r²SCAN predicts that Ga8N4P2SbAs (Cm) has a ρ_calc of 5.417 g/cm^3, an average nearest-neighbor distance ⟨d_NN⟩ of 2.113 Å, a length of lattice vector a of 24.15 Å, a cell parameter along the b axis of 3.561 Å, a c lattice constant of 6.244 Å and an angle between the a and c axes of the conventional cell of 95.06 degrees.